Calculated properties

[hybrid DFT (HSE06)] missing Si atom close to the SiO2/Si(110) heterointerface, 8.6 Å into the Si from interface 1, at a site bonded to 4 Si (remark: one site in one model; this method missed its lab check): transition level above valence band of Si (+1/0) = 0.08 eV, transition level below conduction band of Si (+1/0) = 1.05 eV, transition level above valence band of amorphous SiO2 (+1/0) = 3.63 eV, transition level below conduction band of amorphous SiO2 (+1/0) = 3.84 eV, transition level above valence band of Si (0/-1) = 0.76 eV, transition level below conduction band of Si (0/-1) = 0.37 eV